Calculated properties

YInF6 (111) (Amm2), against: GaAs by HSE06, with the vacuum from r²SCAN+rVV10 → ionisation energy by HSE06 11.14 eV, electron affinity by HSE06 4.69 eV
(Mg, Ag)-codoped CuAlO2 (10^15.7 and 10^16 cm⁻³, respectively) grown with copper share 0.9 and anion share 0.2 at 1100 °C by VASP (PBEsol with hybrid band edges) (remark: in holes, at the solubility limit) → log10 of the doping limit per cm³ 17.48
AlGaAs2 on GaAs at −1.3% strain, anion first by HSE06 with PBE spin-orbit shift and PBE potential alignment (remark: positive if it keeps its carrier in the second material) → valence band offset 0.271 eV, conduction band offset 0.148 eV
Ba2Pd2In (C2/c), (11-1) surface by DFT-r2SCAN → work function 2.53 eV
Ba2PdPt (Fm-3m) by DFT-PBE → density 8.26 g/cm³, energy above competing phases 84 meV/atom, cohesive energy 3.85 eV/atom, states at Fermi level 0.11 per eV per atom
La6ThO10(O2) (C2/m) by DFT-r2SCAN → energy of formation -3.57 eV per atom
Li3VS4 (P-43m) by derived from our DFT code (HSE06), and from the study of doping limits (r²SCAN+rVV10, against HSE06's band edges) → span between the two doping limits 1.87 eV
Ta3MoC4 (Pm-3m) by DFT-r2SCAN → density 13.04 g/cm³, energy above competing phases 85 meV/atom, cohesive energy 7.96 eV/atom, states at Fermi level 0.40 per eV per atom
YCuIn (P-62m) by DFT-r2SCAN → energy of formation -0.50 eV per atom
AlGaN with 86% Al content doped with 10^17.6 cm⁻³ of silicon and grown at 1300 °C under Δμ(N) = −1.1 eV by HSE (32% exact exchange) defect energies with charge neutrality → log10 of the free electrons per cm³ 17.32, log10 of the fixed negative charges per cm³ 16.86, supersaturation of the donor -0.0955 eV
HfO2: monoclinic HfO2 with 2 Ta added, and 2 Hf and 1 O removed, in charge state +2, structure a852cc by our DFT code (PBEsol) → energy from the start -0.60 eV
SrNi2Sb2 (I4/mmm) by r²SCAN+rVV10 → energy of formation -0.57 eV per atom
Ba2TaMo3P4 (001) (P42/mcm), alternative termination by DFT-PBE → surface energy 1.06 J/m²
system SiHCl2I by our DFT code (rVV10) → lattice energy 66.1 kJ/mol, molar volume 80.8 cm³/mol, density 2.81 g/cm³
Ni3Sb2Se2 (P-3m1) by DFT-r2SCAN → volume 18.0 Å³ per atom
TlSbO3 (P-31c) by vdW-DF3-opt2 → density 6.94 g/cm³, energy above competing phases -84 meV/atom